Simulation summary

Calculations on YIr2Ge2 [#139] with r2SCAN meta-GGA yield a mean Bader charge (Y) of 1.79 e, a mean Bader charge (Ir) of -0.96 e and a mean Bader charge (Ge) of 0.07 e.
Calculations on Ba4AuZn3 [Pmm2] with r2SCAN meta-GGA yield a mean Bader charge (Ba) of 1.03 e, a mean Bader charge (Au) of -1.47 e and a mean Bader charge (Zn) of -0.88 e.
With r2SCAN meta-GGA, we obtain for La2Y3Ir2 [#12] a mean Bader charge (La) of 0.81 e, a mean Bader charge (Y) of 1.17 e and a mean Bader charge (Ir) of -2.56 e.
Calculations on La2RhPd [#38] with r2SCAN meta-GGA yield a mean Bader charge (La) of 1.33 e, a mean Bader charge (Rh) of -1.38 e and a mean Bader charge (Pd) of -1.29 e.